DFT results

crystal	system	method	remark	result
Al/Rh-terminated RhAl(110) with one Rh atom 0.2 Å below the surface replaced by Si	-	RPBE on rescaled rev-vdW-DF2 geometries	the same calculation in rev-vdW-DF2 missed its lab check on pure metals	formation energy of substitutional Si on the Rh site (referenced to the elemental solids) 1.65 eV; segregation energy ΔE_seg referenced to a like site 4.3 Å beneath the surface (negative values favour this site) -1.72 eV
α-cristobalite SiO₂(101) surface with 4.9 single silanol groups per nm²	band of the O-H stretch of OH bonded to Si (2 modes per cell) at the reacting site before the step O-H* + SiMe2(NMe2)2 → O-SiMe2(NMe2)* + HNMe2, simulation cell of 1.6 nm²	r2SCAN+rVV10	such values missed their lab check in r2SCAN+rVV10	intensity-weighted average harmonic wavenumber 3773 cm-1; Morse estimate of the anharmonic vibrational wave number 3582 cm-1; vibrational wavenumber in the harmonic approximation with hydrogen exchanged for deuterium 2748 cm-1